PBEsol predicts that a sheet of Hf2S3Te (remark: doubtful) has a work function Φ of 5.0 eV.
r2SCAN gives neutral antisite zirconium on the hafnium sublattice (Zr_{Hf}) in HfZrCGe in P6̄m2, no. 187 (32-atom cell, from the pure elements) an energy of formation of 0.0 eV.
r2SCAN predicts that Pt₂CuIn in I4/mmm, no. 139 has a unit cell dimension a of 4.064 Å, a c-axis length of 7.467 Å, a mass per unit volume of 15.31 g cm⁻³, a mean nearest-neighbor separation of 2.759 Å and a shortest interatomic distance of 2.759 Å.
HSE06 predicts that Ga3N2P in C2 has a calculated bandgap of 2.0 eV.